Computed values

- tetragonal (P42/nmc) ZrO2 doped with 6.25 at.% Ge (cation basis), 0% biaxial strain relative to the polar phase's (111) plane, lowest-energy orientation for this phase, one Zr30Ge2O64 SQS cell: PBEsol (remark: the same calculation in r2SCAN+rVV10 missed its lab check) energy relative to the polar orthorhombic Pca2_1 film -12.7 meV per formula unit
- aqueous reaction HF + C6H15FSi4 (SMILES F[Si]12C[SiH]3C[SiH](C[SiH](C3)C1)C2) → C6H16F2Si4 (SMILES C[SiH]1C[SiH]2C[SiH](C1)C[Si](F)(F)C2), 1 M in pure H2O, no dissociation, no explicit solvent waters: ωB97M-V/SMD//B3LYP-D4 (remark: checked against only a few measurements; the continuum hydrates HF too weakly) ΔG at 25 °C -96.4 kJ/mol, reaction electronic energy -130.9 kJ/mol
- gaseous P(NMe2)3, name: tris(dimethylamino)phosphine: PBE0-D3(BJ)//ωB97X-D3(BJ) (remark: not checked against measurements) first vertical ionization energy 7.34 eV, adiabatic IE 6.53 eV
- wurtzite GaN, Mn_Ga, charge 0, spin 2, about C3v symmetry, nucleus: N with 3 Ga at 1.92 to 1.96 Å and 1 Mn at 2.00 Å, 2.0 Å from the atom with the most spin, mean of 3 alike: HSE06 net p-electron spin within the atom's projector augmented-wave sphere 0.015 electrons
- amorphous InGaZnO4 quenched at 3 K/ps, Ga atom (neighbours O at 1.80, 1.83, 1.83 and 1.89 Å; nearest metal Zn at 2.90 Å; 4.4 Å from the defect) at an O vacancy holding two H (charge +1; as H2; the missing O was bonded to 1 In, 1 Ga and 1 Zn; nearest metals In at 2.1 Å, Zn at 2.4 Å, Zn at 2.9 Å, Ga at 3.0 Å and Ga at 3.2 Å): HSE06 on r2SCAN geometries (remark: not checked against measurements; a learned potential made the glass; it may ionize in a larger cell; this method's Ga and In couplings were 30 to 70% too small in two measured radicals; the isotropic part lacks core polarization; this form is never the stable one in HSE06) isotropic component of the ⁶⁹Ga hyperfine coupling tensor 115 MHz, smallest-magnitude ⁶⁹Ga A-tensor principal value 111 MHz, intermediate-magnitude principal component of the gallium-69 hyperfine interaction 111 MHz, ⁶⁹Ga hyperfine coupling Azz (largest-magnitude principal value) 124 MHz
- gas-phase reaction NbF5 + H2O → NbF4(OH) + HF: ωB97M(2)//PBE0-D3(BJ) (remark: not checked against measurements) reaction enthalpy ΔHr at T = 298 K 25.6 kJ/mol
- GeFCl + Cl channel of gas-phase GeFCl2 dissociation: PBE0-D3(BJ)//ωB97X-D3(BJ) (remark: not checked against measurements) BDE at 0 K 1.91 eV
- polar orthorhombic (Pca21) Hf0.5Zr0.5O2 with Ge on 6.25% of the cation sites, (111) film with εxx = εyy = -1% in the film plane, one Hf15Zr15Ge2O64 SQS supercell, all polar units switched together via the tetragonal phase: LDA (remark: the same calculation in r2SCAN+rVV10 missed its lab check; the tetragonal structure is distorted; real films switch at far lower fields) intrinsic coercive field for forward switching, from the steepest slope of the energy path 8.9 MV/cm, intrinsic Ec from the steepest slope of the path (backward) 9.5 MV/cm
- baddeleyite (ZrO2), Rh_Zr, spin magnetic moments of 2 and 1 μB in charge states +1 and 0, respectively: HSE06 generalised configuration coordinate offset ΔQ between the +1 and 0 charge states 2.10 amu^½ Å, maximum ionic displacement between the +1 and 0 charge states 0.19 angstrom
- gas-phase reaction Mo(NEt2)6 → Mo(NHEt)(NEt2)5 + C2H4: PBE0-D3(BJ) (remark: a species has a lower, rearranged form) imaginary frequency of the transition state (absolute value) 1869 cm^-1, interatomic distance between carbon and hydrogen in the transition state, for the bond that breaks 1.625 angstrom, interatomic distance between nitrogen and carbon in the transition state, for the bond that breaks 1.526 angstrom, length of the incipient N-H bond at the first-order saddle point 1.173 angstrom
- La-doped wurtzite AlN with La on 8.33% of cation sites, filling adjacent (0001) planes one after another, no applied stress or strain, Al44La4N48 cell, mono-domain: PBEsol (remark: not checked against measurements) piezoelectric coefficient e33 1.69 C/m², piezoelectric coefficient e31 -0.58 C/m², piezoelectric coefficient e15 -0.50 C/m², effective e31 of a clamped film -1.18 C/m²
- diamond (C), (B_C + Mg_C) complex, most stable configuration of each charge state: DD-r2SCAN lowest principal elastic dipole moment at charge -1 and EF = Ev (positive sign: defect expands the lattice) 23.8 eV, intermediate principal value of the elastic dipole tensor (positive = expansive) for charge state -1, Fermi level at the VBM 37.6 eV, P1 in the -1 charge state for EF = Ev (elastic dipole principal values ordered P1 ≥ P2 ≥ P3, positive for dilatation of the crystal) 37.6 eV
- amorphous phase of In-Ga-Zn-O with 5:1:6 cation stoichiometry, O atom (bonded to 2 In and 2 Zn at 2.00 to 2.15 Å), undefected host, quenched structure no. 4: LAK on r2SCAN geometries (remark: such values missed their lab check; a learned potential made the glass) ¹⁷O quadrupole coupling constant (C_Q) -2.11 MHz
- clean m-HfO2(-111), Si atom (in C6H16NSi; bonded to 2 H and N, and to O of the surface) of reacted SiH3(NiPr2) (split into C6H16NSi (on O) and H (on Hf)), at a coverage of 0.76/nm²: PBEsol ΔSCF on r2SCAN+rVV10 geometries (remark: not checked against measurements; other products may be lower) Si 2p3/2 core-level shift with respect to gaseous SiH3(NiPr2) (its Si bound to 3 H and N) 0.13 eV
- epitaxial Zr film lattice-matched in plane to the bare TaC(100) substrate: PBEsol (remark: the same calculation in r2SCAN+rVV10 missed its lab check on wetting) ΔEf (ML 1) per atom vs. unstrained bulk metal, negative for wetting -0.38 eV, film growth energy per atom for monolayer 2, referenced to the relaxed bulk metal 0.01 eV, film growth energy per atom for monolayer 3, referenced to the relaxed bulk metal -0.02 eV, surface energy change Δγ at 1 ML, with the film metal referenced to its bulk -0.62 J m-2, adsorption energy per atom of the first monolayer, free-atom reference (positive = exothermic) 7.17 eV
- the aqueous cleavage of the Zr-N bond of Zr(OH)3-NHZr(OH)3 (a cluster model of the oxidised surface of a nitride of Zr) by HCl, 3 further explicit waters, etchant at 1 mol/L, its parts already together, a path on which the metal first binds the new group: LC-ωPBE-D3(BJ)/SMD//B3LYP-D4 (remark: this method missed its lab check; includes the metal's uptake of water; the metal may hold too few waters; forms with a further bridge, which can be much lower, were left out) G(reactant complex) − G(separated reactants) at 25 °C -173.7 kJ/mol, G(TS1) − G(separated reactants) for Zr–Cl formation at 25 °C -148.0 kJ/mol, G_rel of the intermediate after coordination of a new non-water ligand to the metal and before bond cleavage (25 °C, reference: separated reactants) -188.2 kJ/mol, product-complex free energy at 25 °C, referenced to the free reactants -234.5 kJ/mol
- MFM capacitor at V = 0 (film: Pca21 HfO2 (001), both electrodes: IrO2 (100) with O termination), 8 cation planes thick, rutile IrO2 strained to fit the film, abrupt single-domain model, polarization counted from cubic fluorite: PBEsol on r2SCAN+rVV10 geometries (remark: not checked against measurements; the electrode is strained by up to 5.1%; the film became distorted at an interface) out-of-plane electric field in the film (negative when opposite to the polarization) -10.1 MV/cm
- gas-phase reaction AlCp → Al + Cp: a collision-limit estimate on PBE0-D3(BJ) with Lindemann falloff (remark: not checked against measurements) log10 of the upper-bound rate coefficient in s⁻¹ (300 °C, 100 Pa N2 buffer gas) -17.5
- sphalerite-type GaN with Zn and Nb occupying 8.33% and 4.17% of the cation sublattice, respectively, relaxed lattice parameters and positions (zero stress), one Ga42Zn4Nb2N48 SQS, no configurational averaging: HSE06 on r2SCAN+rVV10 geometries (remark: not checked against measurements) valence-band maximum relative to that of the wurtzite phase, aligned at the anions 0.54 eV, conduction band edge position relative to the wurtzite conduction band edge, aligned at the anions -0.26 eV
- bond scission of adsorbed SiBr3CH3 that gives SiBr3* and CH3* on Si-terminated C54-type TiSi2(111): rev-vdW-DF2 (remark: this method missed its lab check) transition-state energy relative to the adsorbed reactant 1.93 eV, transition-state energy referenced to the vapor-phase reactant 1.46 eV
- Cu-decorated (10-11)[1-210] symmetric tilt grain boundary in hcp Ru, replacing Ru, 7.6 solute atoms per nm²: r2SCAN + Landauer transport (remark: this method missed its lab check on pure metals' clean boundaries; may not be converged) solute-induced increase in specific grain boundary resistance 0.125 fΩ m², specific resistance 0.410 fΩ m², ⟨R⟩, average electron reflection probability 39.9 %, Landauer conductance divided by cross-sectional area 0.9746 ×10¹⁵ S/m²
- Au2 cluster adsorbed on monolayer MoS2, lowest-energy 3D or upright configuration: r2SCAN+rVV10 shortest Au-Au bond length in the cluster 2.48 angstrom, d_min to surface S 2.25 angstrom, cluster charge by Bader (QTAIM) partitioning -0.11 e, Hirshfeld-partitioned net spin moment on the supported cluster 0.0 μB, E_adh, frozen free-cluster reference (positive = bound) 1.53 eV
- regular Zn-O bond near the a-Al2O3/a-InGa3Zn2O8 interface, 1.6 Å into the amorphous InGa3Zn2O8 from interface 1, total charge 0, reaction: Zn-O + H2 → Zn-H + H-O: r2SCAN (remark: one path at one site in one model; not checked against measurements) Ea (forward) 0.46 eV, reverse activation energy 0.23 eV, ΔE = E_final − E_initial 0.23 eV
- acetic acid attack in water that cleaves the Ga–P bond of a Ga(OH)2(H2O)-PH2 cluster used to model GaP, extra explicit waters: 3, etchant: 1 M, path: new group binds to the metal first: ωB97M-V/SMD//B3LYP-D4 (remark: this method missed its lab check; the metal has fewer neighbors than in many solids, so may react far more easily than its film; the metal may hold too few waters; ωB97M-V's barriers on metals are below measured ones) effective activation Gibbs energy at 25 °C (maximum rise above the lowest preceding minimum, reactants included) 73.6 kJ/mol, log₁₀(k_TST/s⁻¹) per bond (25 °C, [etchant] = 1 M) -0.1
- three-reactant thermal ALD of rhodium on the Rh(111) facet, with a [RhCl(PF3)2]2 dose, then an O2 dose, then a H2 dose, doses: 10 Pa for 2 s then 100 Pa for 10 s then 100 Pa for 10 s, with 5 s purges: a mean-field microkinetic model on RPBE//rev-vdW-DF2 (worse than guessing on published processes) (remark: this model missed its lab check) lowest deposition temperature within the ALD window, scanned from 50 to 400 °C 75 °C
- gas-phase ion-pair formation e⁻ + acnac → CH3NCCHC(O)CH3⁺ + CH3⁻ + e⁻, parent molecule: the neutral radical of the 4-methylamino-3-penten-2-onato ligand: CCSD(T)//ωB97X-D3(BJ) (remark: not checked against measurements) reaction threshold energy from thermochemistry at 0 K 9.63 eV
- polar orthorhombic (Pca21) HfO2 with 12.5% Ce on the cation sites, the dopants filling adjacent cation planes in turn, normal to the a axis, mechanically free Hf28Ce4O64 cell, single-domain switching by way of Pbcm, oxygen traversing the cation layers: HSE06 on r2SCAN+rVV10 geometries calculated band gap Eg (at the transition state) 3.79 eV
- P substituting for Mo in free-standing monolayer 2H-MoTe2: HSE06 (remark: not checked against measurements) formation energy when neutral (from black P and bcc Mo) 3.41 eV
- amorphous phase of In-Ga-Zn-O with 2:2:1 cation stoichiometry, O atom (bonded to 2 In and 1 Ga; 2.72 Å from the defect) at interstitial H (charge -1; as H on metal; nearest metals In at 1.9 Å, In at 2.0 Å, Ga at 2.8 Å, Ga at 3.0 Å and In at 3.3 Å): LAK on r2SCAN geometries (remark: such values missed their lab check; a learned potential made the glass; usually not the lowest form at this charge) ¹⁷O quadrupole coupling constant (C_Q) 5.78 MHz
- gas-phase dissociative ionization e⁻ + Mo(NtBu)Br2 → Mo(NtBu)Br⁺ + Br + 2 e⁻: B2GP-PLYP-D3(BJ)//ωB97X-D3(BJ) (remark: not checked against measurements; spin-contaminated) reaction threshold energy from thermochemistry at 0 K 11.00 eV
- (101) face of alpha-cristobalite SiO2 carrying 4.9 hydroxyls per square nanometre as single silanols, surface O atom (bonded to Si, and to W of the adsorbate; 0.3 Å below the adsorbate-free surface's top heavy atom) beside the adsorbed product of the step O-WCl4* + H2O → O-WCl3(OH)* + HCl (earlier: WCl5 binds at O-H and loses Cl as HCl), at a coverage of 0.61/nm²: r2SCAN on r2SCAN+rVV10 geometries (remark: the product may have lower forms) atoms-in-molecules (AIM) charge on O in the ground state -1.32 e, net Bader charge of the core-ionized oxygen atom, core-hole charge included -0.81 e
- protonolysis reaction TiBr4(g) + HCl(g) → TiBr3Cl(g) + HBr(g): ωB97X-D3(BJ) Ti-Cl distance (new bond, first product) 2.15 angstrom, MBO(Ti–Cl) for the new bond in the first product 1.23, q_Ti (Hirshfeld, product 1) 0.33 e, newly formed H–Br bond distance in product 2 1.42 angstrom, Mayer bond index for the H-Br bond formed in the second product 0.99